{"formula": "the reaction AlH3Cl* → AlH3* + Cl* on Ru(0001)", "xc": "optB88-vdW//rev-vdW-DF2", "remark": "the same calculation in rev-vdW-DF2 missed its lab check; DFT didn't follow the whole path", "activation barrier from the adsorbed reactant [eV]": 0.76}
{"formula": "CH2CHC* dissociation to CHCHC* + H* at the (110) surface of molybdenum", "xc": "r²SCAN+rVV10//rev-vdW-DF2", "remark": "the same calculation in rev-vdW-DF2 missed its lab check", "activation barrier from the adsorbed reactant [eV]": 0.44}